Computed values

cubic SrF2 (space group Fm-3m), (110) surface, 4.1 Å film
functional: HSE06@PBE
calculated energy band gap: 7.86 eV

AlBN2 (space group Cm), neutral vacant B site (site 1 of 2), 32-atom cell, from the pure elements
functional: PBE
defect formation energy: 7.59 eV

NiGaS2Br2 (space group Pmm2), neutral S interstitial, 24-atom cell
functional: rVV10
average DOS within approximately ±0.4 eV of the Fermi level: 0.287 states/eV per atom
DOS spin polarization near E_F: 7.22 %
total magnetization of the cell: 0.180 μ_B
largest atomic spin magnetic moment: 0.199 μ_B

W2MoS5Se, Bi substituting for S (site 4 of 5) in a sheet, 1 in 15
functional: PBE
total magnetization of the cell: 1 μ_B
largest atomic spin magnetic moment: 0.174 μ_B

SiGe7 (space group Amm2), As substituting for Ge (site 2 of 5), 1 in 28
functional: r2SCAN
remark: doubtful: it includes the strain energy of another functional's geometry
ΔE_sub: 0.56 eV

InGa5Se4S2 (space group Cm), sheet, 2 layers
functional: LDA
remark: doubtful
ionisation energy: 5.75 eV

cubic perovskite CsCdF3 (space group Pm-3m), neutral Cu interstitial, 40-atom cell, from the pure elements
functional: LDA
remark: doubtful: it includes the strain energy of another functional's geometry
defect formation energy: 3.33 eV

Zn4S3Se(11-20) slab (space group P3m1), 7.6 Å film
functional: HSE06@PBE
calculated minimum direct energy gap: 3.740 eV

In2MnFeO6 (space group P-6m2), neutral In vacancy, 30-atom cell, from the pure elements
functional: LDA
remark: doubtful: it includes the strain energy of another functional's geometry
defect formation energy: 4.66 eV

LaLuO3 (space group P3m1)
functional: HSE06
calculated largest eigenvalue gap in the neighborhood of the Fermi level: 5.648 eV
calculated energy separation between the highest filled and lowest empty states: 5.648 eV
experiment: LaLuO3 (perovskite, Pnma): optical gap 5.6 eV

TiBr3 (space group R-3), neutral Ti-on-Br antisite, 32-atom cell, Ti-rich
functional: SevenNet-l3i5 (machine-learned potential)
remark: doubtful: it includes the strain energy of another functional's geometry
defect formation energy: 0.85 eV

Sn2GeSeTe2 (space group P3m1), neutral Sn antisite on the Se site, 24-atom cell, from the pure elements
functional: r2SCAN+rVV10
remark: doubtful: it includes the strain energy of another functional's geometry
defect formation energy: 1.48 eV

Pb3SnO4 (space group Pm), atomically thin sheet, 1 layer
functional: PBE+D3(BJ)
energy of cleavage: 0.43 J/m^2

rock-salt SnTe(001) slab (space group Fm-3m), 15.7 Å film
functional: PBEsol
electron affinity (EA): 3.89 eV
experiment: SnTe (cubic, Fm-3m): electron affinity 4.5 eV (298 K)

WSSe (space group P-3m1), atomically thin sheet, 4 layers
functional: vdW-DF-cx
electron affinity (EA): 4.48 eV

Ag, (001)-oriented film, about 8 Å thick, with Co for the outermost Ag
functional: PBEsol
calculated energy band gap: 0.00 eV

hexagonal Sc3In (space group P6_3/mmc)
functional: PBE
remark: doubtful
average DOS within approximately ±0.4 eV of the Fermi level: 1.402 states/eV per atom

Li2GeO3(100) slab (space group Cmc2_1), 4.8 Å film
functional: PBEsol
ionisation energy: 6.00 eV

AgCuS (space group Pnma), P substituting for S, 1 in 8
functional: PBEsol
ΔE_sub: 0.52 eV

W2Mo(001) slab (space group I4/mmm), 14.2 Å film
functional: PBEsol
average nearest-neighbour interatomic distance: 2.675 Å
z_max − z_min of the slab's atomic positions: 12.25 Å
minimum atomic pair distance r_min: 2.617 Å

L12 TaIr3(111) slab, 9.1 Å film
functional: optB88-vdW
average DOS within approximately ±0.2 eV of the Fermi level: 0.783 states/eV per atom

FeIr3 (space group Pm-3m)
functional: PBE
remark: doubtful
average DOS within approximately ±0.2 eV of the Fermi level: 1.115 states/eV per atom
average Fermi velocity: 5.147 10⁵ m/s

RhB (space group P63/mmc), (10-10) surface, 8.7 Å film
functional: PBEsol
surface formation energy: 2.72 J/m^2

CdHg2Zn3Se6(010) slab (space group Cm), 19.0 Å film
functional: PBEsol+D3
calculated energy band gap: 0.59 eV

c-Si(001) slab, 13.7 Å film, hydrogen-capped
functional: SevenNet-l3i5 (machine-learned potential)
surface energy referenced to the bulk and molecular H2: 0.470 J/m^2

SnGe4Si(100) slab (space group Imm2), 4.1 Å film, hydrogen-capped
functional: PBEsol
ionisation energy: 4.85 eV

fluorite CaF2(111) slab, 18.8 Å film
functional: r2SCAN+D4
electron affinity (EA): 0.86 eV

Sn2SeTe (space group R-3m)
functional: PBE
remark: doubtful: it includes the strain energy of another functional's geometry
ΔH_f: -0.32 eV atom⁻¹

SrZn13 (space group Fm-3c)
functional: PBEsol
lattice parameter a: 12.04 Å
experiment: a = 12.22 Å (NaZn13 type (D2_3))

Sc3AlO6 (space group R3)
functional: PBEsol
ΔH_f: -3.47 eV atom⁻¹

CoNiSi4(100) slab (space group P4/nmm), 7.5 Å film
functional: PBE
WF: 4.96 eV

In5GaAs6 (space group P-4m2)
functional: r2SCAN
calculated energy separation between the highest filled and lowest empty states: 0.132 eV